## TeSe5 (#1)
DFT (LDA) results
remark: doubtful: it includes the strain energy of another functional's geometry
energy difference ΔE with respect to the C2 arrangement having 33% dissimilar-atom pairs: -7.765 meV atom⁻¹